Calculated properties

optB86b-vdW run on Al₂CuNi(110) slab (space group P4/mmm), d_slab = 6.2 Å finished: WF = 4.78 eV
DFT-PBEsol run on Ge2SiC (space group P3m1), (11-20) surface, 5.4 Å film finished: WF = 5.01 eV
vdW-DF-cx run on MoTa, thin film exposing the (100) face, around 10 angstroms thick, outermost tantalum swapped out for tungsten (remark: doubtful) finished: WF = 4.16 eV
DFT-PBE run on PtCoGeSi(100) slab (space group P2₁), d_slab = 8.9 Å finished: WF = 4.48 eV
DFT-r2SCAN run on Sn₃Ce, thin film exposing the (111) face, around 8 angstroms thick, outermost cerium swapped out for lanthanum finished: WF = 3.86 eV
DFT (LDA) run on NiTiGe₂(010) slab (space group Pmn2₁), d_slab = 11.5 Å finished: WF = 4.25 eV
DFT-PBEsol run on PtIrSi₂(010) slab (space group P2₁/m), d_slab = 3.6 Å finished: WF = 4.73 eV
DFT-PBE run on IrWO₄(100) slab (space group Cmmm), d_slab = 13.2 Å finished: WF = 5.65 eV
PBE+D2 run on rock salt chromium nitride(110) slab, d_slab = 4.3 Å (remark: not the ground state) finished: WF = 4.55 eV
DFT (LDA) run on Pb5S3Te2 (space group R-3m), (11-20) surface, 6.5 Å film finished: WF = 4.41 eV
DFT-r2SCAN run on VTi₄N₅(001) slab (space group Immm), d_slab = 14.8 Å finished: WF = 3.03 eV
DFT-PBE run on TiTaO₄(010) slab (space group Cmmm), d_slab = 6.8 Å finished: WF = 3.95 eV